Simulation summary

When the reaction WCl$_3$(NH$_2$)(g) + e⁻ → WCl$_2$(NH$_2$)⁺(g) + Cl(g) + 2e⁻ is calculated with r2SCAN-D4//ωB97X-D3(BJ) (remark: not checked against measurements; a ground state's spin is unsure), the E$_{th}$ (thermochemical, 0 K) is 11.40 eV.